trigonal Cu2Ir [P-3m1], -1.5% equibiaxial strain in (0001); PBEsol; mean atomic volume 12.2 A^3/atom
orthorhombic ordered Cd0.75Zn0.25Te0.5Se0.5 [Cmm2], -0.5% equibiaxial strain in (010); PBE0@PBE; computed energy gap 1.92 eV
rhombohedral ordered Ga0.5Al0.5As0.25Sb0.75 [R3m], -0.75% uniaxial strain parallel to [0001]; LDA; computed smallest direct gap 0.390 eV
monoclinic SbAlP2 [Cm]; PET-MAD-S 1.6 (machine-learned potential); ΔE_f -0.17 eV per atom
rhombohedral IrCoRu2Si8 [R3m]; r2SCAN+rVV10; computed energy gap 0.00 eV
orthorhombic TiSnBa2O6 [Amm2]; PBE; computed smallest direct gap 2.401 eV
Ba2ScNbO6 [Pmm2], +2.4% biaxial strain in the (010) plane; PBEsol (remark: doubtful); harmonic mean of the directional hole effective masses 1.641 m0
orthorhombic HfSnO4 [Cmmm], in the SnGeO4 lattice; PBE; wavenumber of the lowest-lying optical phonon at the Brillouin zone centre (negative if imaginary) -138.2 cm-1